First-principles data

As1 La1 S1 (space group #62) by DFT (r2SCAN) => mean Bader basin volume (La) 20.7 Å³, mean Bader basin volume (As) 25.1 Å³, mean Bader basin volume (S) 27.1 Å³
Sn1 Ta3 (space group #123) by DFT (r2SCAN) => mean Bader basin volume (Ta) 17.7 Å³, mean Bader basin volume (Sn) 21.0 Å³
Ag1 Zn2 (space group #8) by DFT (r2SCAN) => mean Bader basin volume (Ag) 17.3 Å³, mean Bader basin volume (Zn) 14.1 Å³
As2 Au3 Ca8 (space group #65) by DFT (r2SCAN) => mean Bader basin volume (Ca) 16.2 Å³, mean Bader basin volume (Au) 45.8 Å³, mean Bader basin volume (As) 48.3 Å³
Cu4 Ni1 Zn15 (space group #123) by DFT (r2SCAN) => mean Bader basin volume (Ni) 13.1 Å³, mean Bader basin volume (Cu) 13.2 Å³, mean Bader basin volume (Zn) 12.9 Å³
La1 O2 S1 Sc1 (space group #99) by DFT (r2SCAN) => mean Bader basin volume (La) 19.4 Å³, mean Bader basin volume (Sc) 9.6 Å³, mean Bader basin volume (O) 15.0 Å³, mean Bader basin volume (S) 32.7 Å³
HoPdAl (space group Pnma) by DFT (r2SCAN) => mean Bader basin volume (Ho) 16.6 Å³, mean Bader basin volume (Pd) 29.2 Å³, mean Bader basin volume (Al) 12.4 Å³
Ga2 Pd1 Pt2 (space group #12) by DFT (r2SCAN) => mean Bader basin volume (Pd) 16.8 Å³, mean Bader basin volume (Pt) 20.2 Å³, mean Bader basin volume (Ga) 11.2 Å³